compound & symmetry & case & theory & result & observed \\
\hline
TiVC & R3m, no. 160 & - & PBEsol & lowest optical-branch frequency at the BZ center (negative for an imaginary mode) 260.2 cm^-1 & - \\
ZrW3Al2C2 & P3m1 & - & PET-OMat-S (machine-learned potential) & c44 119.4 GPa; Poisson's ratio (Hill) 0.276; speed of sound (longitudinal, polycrystalline) 5.391 km/s; polycrystalline shear wave velocity 3.000 km/s; θD from elastic constants 410.0 K & - \\
hcp Ti & - & - & LDA & lowest optical-branch frequency at the BZ center (negative for an imaginary mode) 118.8 cm^-1 & - \\
GaAlAs2 & P3m1 & at 8 GPa & GW (G0W0@PBE) & calculated direct gap Eg,dir 2.005 eV & - \\
CrB-type CaSi & - & - & RPBE & near-Fermi-level density of states (DOS, window half-width ≈ 0.2 eV) 0.443 states/eV per atom; mean Fermi speed 3.814 10⁵ m/s & - \\
TlYS2 & R-3m, no. 166 & at the lattice parameters of KYS2 & PBEsol & ⟨dNN⟩ 2.836 Å; average of the 6 shortest interatomic distances from the Tl site 3.156 Å & - \\
zinc-blende ZnS & - & (001) plane strained biaxially by +2.4% & GW (G0W0@PBE) & calculated Eg 3.2 eV & unstrained ZnS (zincblende, F-43m): band gap 3.68 eV (300 K) \\
Hf3MoN4 & P-6m2, no. 187 & at the lattice parameters of Nb3MoN4 & PBE & near-Fermi-level density of states (DOS, window half-width ≈ 0.2 eV) 0.513 states/eV per atom & - \\